{"compound": "gas-phase dissociation InMe3(CO) → InMe2(CO) + CH3", "method": "B2GP-PLYP-D3(BJ)//ωB97X-D3(BJ)", "remark": "not checked against measurements", "BDE at 0 K [eV]": 2.68}
{"compound": "the gas-phase dissociation Ag(O2CH) → Ag + O2CH", "method": "PBE0-D3(BJ)//ωB97X-D3(BJ)", "remark": "not checked against measurements", "BDE at 0 K [eV]": 2.87}
{"compound": "gas-phase dissociation InMe(NMe3) → InMe + NMe3", "method": "B2GP-PLYP-D3(BJ)//ωB97X-D3(BJ)", "remark": "not checked against measurements", "BDE at 0 K [eV]": 0.52}
{"compound": "splitting of a free SnFCl3 molecule into neutral SnCl3 and F fragments", "method": "r2SCAN-D4//ωB97X-D3(BJ)", "remark": "not checked against measurements", "BDE at 0 K [eV]": 4.52}
{"compound": "Co(OH) → Co + OH (gas phase)", "method": "CCSD(T)//ωB97X-D3(BJ)", "remark": "not checked against measurements", "BDE at 0 K [eV]": 3.77}
{"compound": "the gas-phase dissociation InF2(NH2) → InF(NH2) + F", "method": "CCSD(T)//ωB97X-D3(BJ)", "remark": "not checked against measurements", "BDE at 0 K [eV]": 4.69}
{"compound": "gas-phase dissociation ZrCp(NH2)3 → ZrCp(NH2)2 + NH2", "method": "ωB97M-V//ωB97X-D3(BJ)", "remark": "not checked against measurements", "BDE at 0 K [eV]": 4.02}
{"compound": "gas-phase dissociation GaMe(OSiMe3) → GaMe + OSiMe3", "method": "PBE0-D3(BJ)//ωB97X-D3(BJ)", "remark": "not checked against measurements", "BDE at 0 K [eV]": 3.04}
{"compound": "the gas-phase dissociation RuHCl2 → RuHCl + Cl", "method": "CCSD(T)//ωB97X-D3(BJ)", "remark": "not checked against measurements; a ground state's spin is unsure", "BDE at 0 K [eV]": 3.82}
{"compound": "gas-phase dissociation AsH2(iPr) → AsH(iPr) + H", "method": "PBE0-D3(BJ)//ωB97X-D3(BJ)", "remark": "not checked against measurements", "BDE at 0 K [eV]": 3.00}
{"compound": "the gas-phase dissociation Me-amd → CH3NC(CH3)NCH2 + H", "system": "parent molecule: the neutral radical of the N,N'-dimethylacetamidinato ligand", "method": "PBE0-D3(BJ)//ωB97X-D3(BJ)", "remark": "not checked against measurements", "BDE at 0 K [eV]": 1.87}
{"compound": "splitting of a free GeCl4 molecule into neutral GeCl3 and Cl fragments", "method": "B2GP-PLYP-D3(BJ)//ωB97X-D3(BJ)", "remark": "not checked against measurements", "BDE at 0 K [eV]": 3.76}
{"compound": "splitting of a free HCOOH molecule into neutral HOCO and H fragments", "system": "parent molecule: formic acid", "method": "CCSD(T)//ωB97X-D3(BJ)", "remark": "not checked against measurements", "BDE at 0 K [eV]": 4.25}
{"compound": "splitting of a free VOCl2 molecule into neutral VOCl and Cl fragments", "method": "CCSD(T)//ωB97X-D3(BJ)", "remark": "not checked against measurements; some of this molecule's thresholds have a large triples correction", "BDE at 0 K [eV]": 4.25}
{"compound": "gas-phase dissociation S2 → S + S", "system": "parent molecule: disulfur", "method": "B2GP-PLYP-D3(BJ)//ωB97X-D3(BJ)", "remark": "not checked against measurements", "BDE at 0 K [eV]": 4.35}
{"compound": "splitting of a free BHF molecule into neutral BH and F fragments", "method": "CCSD(T)//ωB97X-D3(BJ)", "remark": "not checked against measurements", "BDE at 0 K [eV]": 6.20}